HSE06 run on monoclinic Hf1 O4 Zr1 (No. 7), Ti_Hf, polar orthorhombic phase, Hf and Zr in alternate (001) planes, charge -2, spin 1, about C1 symmetry finished: total spin population on the Hf atoms = 0.03 electrons, total spin population on the O atoms = 0.25 electrons, total spin population on the Ti atoms = 1.64 electrons, total spin population on the Zr atoms = 0.09 electrons
r2SCAN on HSE06 geometries run on monoclinic HfO₂ (No. 14), Mn_Hf, defect charge +2, electron spin 5/2, point symmetry ~C1 finished: total spin population on the Hf atoms = -0.04 electrons, total spin population on the Mn atoms = 2.82 electrons, total spin population on the O atoms = 2.22 electrons
PBEsol on HSE06 geometries run on zircon-type HfSiO₄, (N_O + v_O) complex, q = +2, S = 1/2, approximate Cs symmetry finished: total spin population on the Hf atoms = -0.01 electrons, total spin population on the N atoms = 0.79 electrons, total spin population on the O atoms = 0.21 electrons, total spin population on the Si atoms = 0.01 electrons